{"compound": "gaseous SnMe3(OAc)", "system": "name: (acetato)trimethyltin", "method": "binary-encounter-Bethe (BEB) theory on Hartree-Fock orbitals with an ωB97M-V threshold", "remark": "not checked against measurements", "total electron impact ionisation cross-section at 10 eV [Å²]": 0.0246}
{"compound": "gaseous SH(NEtMe)", "system": "name: (ethylmethylamido)hydridosulfur", "method": "binary-encounter-Bethe (BEB) theory on Hartree-Fock orbitals with an ωB97M-V threshold", "remark": "not checked against measurements", "total electron impact ionisation cross-section at 10 eV [Å²]": 0.180}